Calculated properties

HSE06 gives CaMo$_{2}$O$_{4}$ (I$\bar{4}$m2, #119) a net magnetic moment of 0.00 μB per atom.
r²SCAN gives a (110)-oriented surface of Cu$_{2}$VO$_{5}$ (Pnnm, #58) a surface energy of 0.46 J/m².
HSE06 gives Be2TeSe (I-42d) a calculated least direct gap of 2.95 eV.
As measured, Mn2RuGa (C1b, F-43m) has a saturation moment per atom of 0.1 μB (cubic film). r²SCAN gives Mn2RuGa (F-43m) a net magnetic moment of 0.00 μB per atom.
r2SCAN+rVV10 predicts that the (0001) surface of brucite Mg(OH)2 (P-3m1) has an ionization potential of 4.73 eV.
r²SCAN predicts that RaMn$_{2}$As$_{2}$ (I4/mmm, #139) has a bulk modulus of 49 GPa.
r²SCAN predicts that BaYTl$_{2}$ (Amm2, #38) (no spin) has a formation energy of -0.37 eV per atom.
GGA-PBEsol predicts that HfV$_{2}$H$_{4}$ (I4$_{1}$/a, #88) has a density of 8.48 g/cm³, an energy above competing phases of 10 meV/atom and a states at Fermi level of 0.50 per eV per atom.